## clean (10-10)-oriented AlN surface, surface Al atom (bonded to 3 N, and to F of the adsorbate; level with the adsorbate-free surface's top heavy atom; one of 2 alike) beside reacted XeF2 (split into Xe (on Al) and 2 × F (on Al)), surface coverage 1.08 nm⁻²
r2SCAN ΔSCF on r2SCAN+rVV10 geometries results
remark: its lab check passed, but had no case like this; other products may be lower
Al 2p3/2 CLS in the initial-state approximation, relative to the substrate peak: 0.12 eV